PBE0-D3(BJ)//ωB97X-D3(BJ) run on EI fragmentation of gaseous Ir(C₂H₄) to Ir⁺ (Ir(C₂H₄) + e⁻ → Ir⁺ + C₂H₄ + 2e⁻) (remark: not checked against measurements; a ground state's spin is unsure) finished: Eth (thermochemical, 0 K) = 10.90 eV
PBEsol at r2SCAN's lattice run on α-quartz SiO₂, sulfur–hydrogen defect pair (S(O)–Hᵢ), C1-symmetric defect with net charge +1 finished: length of the defect's H-S bond = 1.397 Å
HSE06 run on monoclinic HfO₂, tungsten atom occupying a hafnium lattice site (W(Hf)), charge +1, spin 1/2, about C1 symmetry, nucleus: Hf with 7 O at 2.03 to 2.24 Å, 3.3 Å from the atom with the most spin finished: integrated spin magnetization in the atom's Voronoi volume = 0.001 electrons
r²SCAN run on amorphous In-Zn oxide (In:Zn = 1:2), O atom (bonded to 2 In and 2 Zn; 3.72 Å from the defect) at interstitial H (charge -1; as H on metal; nearest metals Zn at 1.6 Å, In at 1.9 Å, Zn at 2.7 Å, Zn at 2.8 Å and Zn at 2.8 Å) (remark: such values missed their lab check; a learned potential made the glass; the structure isn't a minimum in HSE06; usually not the lowest form at this charge) finished: ¹⁷O quadrupolar coupling constant C_Q = 2.47 MHz, EFG asymmetry parameter η = 0.41